With GGA-PBEsol, we obtain for SbB3O6 (C2) (remark: doubtful) a lattice constant a of 7.089 Å and a lattice constant b of 5.067 Å.